Compound  Symmetry  Method  Average volume per atom [Å³ per atom]
CaTe2  Pa-3  GGA-PBE  37